DFT results

HSE06 run on alpha-Al2O3 (R-3c), Ta on Al's site, charge -1, spin 3/2, about C3 symmetry, nucleus: Al with 6 O at 1.81 to 1.98 Å, 3.55 Å from the atom with the most spin, mean of 3 alike (remark: the isotropic part lacks core polarization) finished: ²⁷Al Fermi contact coupling A_iso = 8.08 MHz, ²⁷Al anisotropic hyperfine constant b (A∥ = a + 2b) = 0.57 MHz
DD-PBE0 on HSE06 geometries run on aluminum nitride, (Zn_Al + Ga_Al) complex, charge +1, spin 1, about Cs symmetry, nucleus: Al with 4 N at 1.87 to 1.90 Å, 3.75 Å from the atom with the most spin, mean of 2 alike (remark: the isotropic part lacks core polarization) finished: ²⁷Al Fermi contact coupling A_iso = -12.4 MHz, ²⁷Al anisotropic hyperfine constant b (A∥ = a + 2b) = 0.63 MHz